compound & symmetry & theory & volume [Å³ per atom] \\
\hline
La$_4$GePTe$_2$ & No. 65 & PBEsol & 30.4 \\